At the DFT (PBEsol) level, HfTi3SiC2 (space group Cmcm) (remark: without LO-TO splitting) shows an ω_max(Γ) of 634 cm⁻¹.

According to r2SCANh, Ga₂MgSSe₃ (space group P1) (+2% strain along [001], no Poisson relaxation) has a theoretical minimum direct band gap of 3.059 eV.